We ran DFT-PBEsol on Be at a substitutional site (Be<sub>Ge</sub>) in diamond-cubic Ge (space group Fd-3m) (charge -2) (remark: from a small supercell, whose images affect the defect strongly; the host's gap nearly or wholly closes in this functional) and found that its Be–Ge stretching force constant for the 4 nearest Ge neighbors is 5.4 eV/Å².